Simulation summary

According to PBE, rhombohedral PbCdTe$_{2}$ (R$\bar{3}$m, No. 166) has a K$_{0}$ of 43 GPa.
According to LDA, antifluorite K$_{2}$Se (Fm$\bar{3}$m, No. 225) has a formation energy from the elements of -1.1 eV per atom. Measurements on it find a formation enthalpy of -372.6 kJ/mol.
At the PBEsol level, the (001) surface of BaH2 (Pnma) (11.6 Å film) shows an electron affinity (EA) of 1.2 eV.
According to HSE06, a 2D sheet of Bi$_{2}$Te$_{3}$ has an electron affinity (EA) of 4.4 eV.
According to r²SCAN+D3(BJ), neutral interstitial Sb (Sb$_\text{i}$) in monoclinic Sb$_{6}$Se$_{2}$Te$_{7}$ (C2/m, No. 12) (simulation box of 30 atoms) has a maximum change in position of a host atom of 1.085 Å.
At the PBEsol level, substitutional Sn on the Al site (Sn$_\text{Al}$) (next to 2 Co and 6 Ru) in rhombohedral RuCoAl$_{2}$ (R$\bar{3}$m, No. 166) (with 6.25% tin) shows a density of states N(E) averaged over approximately E$_{F}$ ± 0.4 eV of 0.603 states/eV per atom.
According to r2SCAN, substitutional vanadium on the Ti site in pyrochlore La$_{2}$Ti$_{2}$O$_{7}$ (Fd$\bar{3}$m, No. 227) (site fraction 1/8) has an energy of substitution of 2.5 eV.
According to SevenNet-l3i5 (machine-learned potential), substitutional Co on the Li site (Co$_\text{Li}$) in B1 LiH (site fraction 1/27) has an energy of substitution of 0.7 eV.
According to PBE, the (110) surface of thortveitite-type Sc$_{2}$Si$_{2}$O$_{7}$ (film thickness 10.2 Å) has an ionization potential (IP) of 7.3 eV.
According to PBE, the (11$\bar{2}$0) surface of trigonal LiGaS$_{2}$ (P3m1, No. 156) (film thickness 15.2 Å) (remark: doubtful: it includes the strain energy of another functional's geometry) has a surface energy γ of 0.2 J/m^2.
According to PBE, the (110) surface of zinc-blende Sn$_{0.5}$Ge$_{0.5}$ (H-capped slab of thickness 6.5 Å) has an ionization potential (IP) of 4.5 eV.
According to PBEsol, monoclinic ordered HfTa$_{0.5}$Nb$_{0.5}$Re (C2/m, No. 12) has a cell volume per atom of 18 Å³/atom.
According to WC, Ga substituting for Zn (site 4 of 5) in MgZn5O6 (Cm) (1 in 15) has a calculated largest eigenvalue gap in the neighborhood of the Fermi level of 1.142 eV and a calculated HOMO-LUMO gap of 0.000 eV.
According to PBE+D3(BJ), substitutional As on the Se site (As$_\text{Se}$) (site 3 of 3) in trigonal ordered Hf$_{0.5}$Ti$_{0.5}$S$_{0.5}$Se$_{1.5}$ (P3m1, No. 156) (site fraction 1/12) has a unit-cell parameter a of 3.572 Å, a length of lattice vector c of 11.71 Å, a mean dopant-site bond length (CN = 3) of 2.555 Å and a change in cell volume per atom of -0.912 %.
At the PBE level, monoclinic ordered Pt$_{2}$Ge$_{0.5}$Si$_{0.5}$ (C2/m, No. 12) shows a cell volume per atom of 16 Å³/atom.
At the PBE+D3(BJ) level, rhombohedral ordered In$_{0.5}$Ga$_{0.5}$S$_{0.5}$Se$_{0.5}$ (R3m, No. 160) shows a K$_{0}$ of 31 GPa.
According to GLLB-SC, a 2D sheet of alpha-SnSe (2 layers thick) has an average electron effective mass of 0.16 m_0.
According to PBE, the (010) surface of monoclinic AgAlSSe (Cc, No. 9) (film thickness 4.2 Å) has an ionization potential (IP) of 6.2 eV.
At the HSE06 level, tetragonal Zr$_{3}$GeO$_{8}$ (I$\bar{4}$2m, No. 121) shows a calculated largest eigenvalue gap in the neighborhood of the Fermi level of 5.740 eV and a calculated HOMO-LUMO gap of 5.740 eV.
At the PET-OMat-S (machine-learned potential) level, a neutral Al vacancy in Hf2CuAl3 (R-3m) (24-atom cell, from the pure elements) shows a defect formation energy of 2.5 eV.
At the PBEsol level, the (10$\bar{1}$0) surface of hexagonal TaNb$_{2}$N$_{3}$ (P$\bar{6}$2m, No. 189) (film thickness 13.4 Å) shows a calculated VBM–CBM gap of 0.0 eV.
At the PBEsol level, cubic ordered Al$_{0.75}$Ga$_{0.25}$As (P$\bar{4}$3m, No. 215) shows a max. Γ phonon freq. (computed cell) of 371.5 cm-1.
At the PBE level, AlInGaTe2S2 (Pm) shows a formation energy from the elements of -0.4 eV per atom.
At the MACE-MPA-0 (machine-learned potential) level, the (111) surface of L12 AuCu3 (Pm-3m) (4.4 Å film) shows a surface energy γ of 1.0 J/m^2.